PBEsol ΔSCF on r²SCAN geometries gives a N–H defect pair (N_P–H_i) in cubic GaP (charge -1, atom: N with 4 Ga at 1.99 to 2.09 Å, part of the defect) (remark: such values missed their lab check; one k-point can split like atoms by about 0.3 eV) a core-level N 1s binding-energy shift (relative to N on P's site at charge 0) of -0.71 eV.

r²SCAN ΔSCF on HSE06 geometries gives an N atom (bonded to 3 Si at 1.73 to 1.77 Å; 3.2 Å from the defect's centre; 5.2 Å into the amorphous Si3N4 from the other interface) at a Si dangling bond (backed by three N) (charge -1; 5.4 Å into the amorphous Si3N4 from the interface) in a stack of SiO2 on Si3N4 (model 2) (remark: atoms' shifts narrowly missed their lab check; one small model of the interface; the defect has rebonded away from its first site) a core-level N 1s binding-energy shift (relative to the mean line inside the amorphous Si3N4 without the defect) of 0.16 eV.

HSE06 ΔSCF on r²SCAN+rVV10 geometries predicts that an N atom (bonded to 2 C and Hf, and to Hf of the surface; one of 2 alike) of intact adsorbed Hf(NEtMe)4 on bare, unpassivated (-111) surface of the monoclinic polymorph of HfO2 (surface coverage 0.76 nm⁻²) (remark: not checked against measurements) has a core-level N 1s binding-energy shift (relative to N bonded to 2 C and Hf in gaseous Hf(NEtMe)4) of -0.02 eV.

r²SCAN ΔSCF predicts that a N–Zr defect pair (N_O–Zr_Sc) in C-type Sc2O3 (charge 0, on the Sc site with 6 O at 2.08 to 2.16 Å, atom: N with 1 Zr at 2.02 Å and 3 Sc at 2.08 to 2.16 Å, part of the defect) (remark: such values missed their lab check) has a core-level N 1s binding-energy shift (relative to N on O's site at charge -1) of 0.64 eV, an initial-state part of the N 1s shift (relative to N on O's site at charge -1) of 0.62 eV and a final-state (screening) part of the N 1s shift (relative to N on O's site at charge -1) of 0.02 eV.

PBEsol ΔSCF on r²SCAN+rVV10 geometries predicts that an N atom (in C6H18N3Zr; bonded to 2 C and Zr, and to Si of the surface) of reacted Zr(NMe2)4 (split into C6H18FN3Zr (with F from the slab, on O and Si) and C2H6N (on Si)) on α-cristobalite SiO2(101) slab with a surface F density of 4.9 atoms/nm² (surface coverage 0.61 nm⁻²) (remark: not checked against measurements; other products may be lower) has a core-level N 1s binding-energy shift (relative to N bonded to 2 C and Zr in gaseous Zr(NMe2)4) of 2.24 eV.

HSE06 ΔSCF on r²SCAN geometries gives Al on B's site next to a vacancy of N in h-BN in P63/mmc (at the measured lattice, charge +1, atom: N with 2 B at 1.40 to 1.43 Å and 1 Al at 1.77 Å, 1.8 Å from the defect) (remark: such values missed their lab check) a core-level N 1s binding-energy shift (relative to the perfect crystal) of -0.36 eV.

r²SCAN ΔSCF on r²SCAN+rVV10 geometries predicts that an N atom (in C8H25HfN4; bonded to 2 C and Hf; one of 3 alike) of reacted Hf(NMe2)4 (split into C6H18HfN3 (on O) and C2H7N (with H from the slab, with no bond to the surface)) on (10-10) surface of GaN with one OH group bound to each outermost gallium atom and one hydrogen atom to each outermost nitrogen atom (surface coverage 1.01 nm⁻²) (remark: not checked against measurements; other products may be lower) has a core-level N 1s binding-energy shift (relative to N bonded to 2 C and Hf in gaseous Hf(NMe2)4) of -1.39 eV, an initial-state part of the N 1s shift (relative to N bonded to 2 C and Hf in gaseous Hf(NMe2)4) of -0.31 eV and a final-state (screening) part of the N 1s shift (relative to N bonded to 2 C and Hf in gaseous Hf(NMe2)4) of -1.08 eV.

HSE06 ΔSCF predicts that an N atom (bonded to 1 Si at 1.70 Å and 3 Ga at 2.03 to 2.08 Å; bonded to the added Si; 1.3 Å into the GaN from the interface at the Ga face (0001) of GaN) at a Ga dangling bond (backed by three N) with Si in place of the Ga (charge +2; 1.3 Å into the GaN from the interface at the Ga face (0001) of GaN) in a stack of SiO2/GaN structure with polar interfaces (remark: atoms' shifts narrowly missed their lab check; one small model of the interface) has a core-level N 1s binding-energy shift (relative to the same atom without the defect) of 1.86 eV.

PBEsol ΔSCF on r²SCAN+rVV10 geometries predicts that an N atom (in H3N2; bonded to H and N, and to 2 Ag of the surface) of the adsorbed product of the step N2H4 → NHNH2* + H* (N2H4 dissociates at a bond to H) on pristine silver (111) substrate (surface coverage 0.87 nm⁻²) (remark: not checked against measurements; the product may have lower forms) has a core-level N 1s binding-energy shift (relative to N bonded to 2 H and N in gaseous N2H4, after adding the adsorbate-free surface's work function) of -3.31 eV.

HSE06 ΔSCF gives an N atom (bonded to 1 H at 1.01 Å and 3 Ga at 1.95 to 1.97 Å; bonded to the added H; 1.2 Å into the GaN from the interface at the Ga face (0001) of GaN) at interstitial H (charge +1; 2.2 Å into the GaN from the interface at the Ga face (0001) of GaN) in a stack of Al2O3 on GaN(0001) (remark: atoms' shifts narrowly missed their lab check; one small model of the interface; the glass has partly ordered) a core-level N 1s binding-energy shift (relative to the mean line inside the GaN without the defect) of 1.33 eV.

r²SCAN ΔSCF on r²SCAN+rVV10 geometries gives an N atom (bonded to 2 C and Ta, and to Ti of the surface; one of 3 alike) of intact adsorbed Ta(NMe2)5 on bare TiN(100) (coverage 0.86 per nm²) (remark: not checked against measurements) a core-level N 1s binding-energy shift (relative to N bonded to 2 C and Ta in gaseous Ta(NMe2)5, a mean over 5 such atoms, after adding the adsorbate-free surface's work function) of -1.24 eV, an initial-state part of the N 1s shift (relative to N bonded to 2 C and Ta in gaseous Ta(NMe2)5, a mean over 5 such atoms, after adding the adsorbate-free surface's work function) of 0.59 eV and a final-state (screening) part of the N 1s shift (relative to N bonded to 2 C and Ta in gaseous Ta(NMe2)5, a mean over 5 such atoms, after adding the adsorbate-free surface's work function) of -1.83 eV.

r²SCAN ΔSCF on r²SCAN+rVV10 geometries gives an N atom (in C4H11NSi; bonded to 2 C and Si, and to Ir of the surface) of reacted SiH3(NEt2) (split into C4H11NSi (on Ir and O), OH (with O from the slab, with no bond to the surface) and H (on Ir)) on Ir(111), with a quarter layer of O in fcc hollows (2×2) (coverage 0.98 per nm²) (remark: not checked against measurements; other products may be lower) a core-level N 1s binding-energy shift (relative to N bonded to 2 C and Si in gaseous SiH3(NEt2), after adding the adsorbate-free surface's work function) of 0.13 eV, an initial-state part of the N 1s shift (relative to N bonded to 2 C and Si in gaseous SiH3(NEt2), after adding the adsorbate-free surface's work function) of 2.99 eV and a final-state (screening) part of the N 1s shift (relative to N bonded to 2 C and Si in gaseous SiH3(NEt2), after adding the adsorbate-free surface's work function) of -2.86 eV.